Within r2SCAN+rVV10, I41/amd In2S3(001) on I4mm BaSrTi2O6(110) [perovskite (100)] is found to have a W_sep of 0.962 J m-2, a shortest nearest-neighbor distance across the interface of 2.24 Å and a potential step due to the interface dipole of 0.628 eV.
Within r2SCAN+rVV10, a film of HfO₂ (110) [Fm-3m] on ScAlN₂ (110) [Pmc2₁] [wurtzite (10-10)] is found to have a W_sep of 2.59 J m-2, a shortest nearest-neighbor distance across the interface of 2.07 Å and a potential step due to the interface dipole of 1.40 eV.
Within r2SCAN+rVV10, a film of Ho (0001) [P6₃/mmc] on TiN (100) [Fm-3m] is found to have a W_sep of 2.49 J m-2, a shortest nearest-neighbor distance across the interface of 2.35 Å and a ΔΦ (Ho relative to TiN) of 0.602 eV.
P-6m2 NbN(10-11) on Pbcn MgNb2O6(100) was studied in r2SCAN+rVV10 (remark: this method failed a lab check: work of separation), where its W_sep equals 2.86 J m-2.
a film of Zn₃P₂ (100) [P4₂/nmc] on BaTiO₃ (010) [Amm2], lattice match 2 was studied in r2SCAN+rVV10, where its W_sep equals 1.12 J m-2, its shortest nearest-neighbor distance across the interface equals 1.96 Å and its potential step due to the interface dipole equals 1.40 eV.
a film of Mn₃Ga (001) [I4/mmm] on W (110) [Im-3m] was studied in r2SCAN+rVV10, where its W_sep equals 5.34 J m-2, its shortest nearest-neighbor distance across the interface equals 2.59 Å and its ΔΦ (Mn₃Ga relative to W) equals -0.674 eV.
a film of Ir (100) [Fm-3m] on Mo₃B₂ (100) [P4/mbm] was studied in r2SCAN+rVV10, where its W_sep equals 5.94 J m-2, its shortest nearest-neighbor distance across the interface equals 2.13 Å and its ΔΦ (Ir relative to Mo₃B₂) equals 1.17 eV.
RuAl (110) on a Zr-ended SrZrO₃ (101) substrate was studied in r2SCAN+rVV10 (remark: this method failed a lab check: a work of adhesion's change between two substrates), where its W_sep equals 1.66 J m-2, its work of adhesion Wad (at most 2γ_metal) equals 1.66 J m-2 and its contact angle θ equals 113 °.
P21/m HfS3(001) on Fm-3m MgS(100) was studied in r2SCAN+rVV10, where its W_sep equals 0.305 J m-2, its shortest nearest-neighbor distance across the interface equals 3.26 Å and its potential step due to the interface dipole equals -0.236 eV.
Within r2SCAN+rVV10, a film of CaMg₂N₂ (0001) [P-3m1] on HfO₂ (111) [Fm-3m] is found to have a W_sep of 1.71 J m-2, a shortest nearest-neighbor distance across the interface of 1.97 Å and a potential step due to the interface dipole of -0.976 eV.
a film of YSi₂ (11-20) [P6/mmm] on SnSe (100) [Pnma] was studied in r2SCAN+rVV10 (remark: this method failed a lab check: work of separation), where its W_sep equals 0.613 J m-2.
Fm-3m Cu(100) on I4/mmm Ba2ZrS4(001) was studied in r2SCAN+rVV10 (remark: this method failed a lab check: work of separation), where its W_sep equals 1.15 J m-2.